Compound; Symmetry; Functional; Lowest zone-center optical phonon frequency (MLIP, imaginary shown as negative) [cm^-1]; Highest Γ-point phonon frequency without LO-TO splitting (machine-learning potential) [cm^-1]; Lowest vibrational wavenumber among modes that double the unit cell (machine-learned force field, negative when imaginary) [cm^-1]; MLIP minimum phonon frequency ω_min (negative if imaginary, otherwise 0) [cm^-1]; Highest phonon wavenumber calculated with a machine-learning force field [cm^-1]
Cs2AgAuI4; Amm2; a learned potential, harmonic, on a structure that the potential relaxed and DFT didn't; -27; 139; -27; -27; 144
sodium orthovanadate (Na3VO4); C2; a learned potential, harmonic, on a structure that the potential relaxed and DFT didn't; 111; 829; -84; -84; 910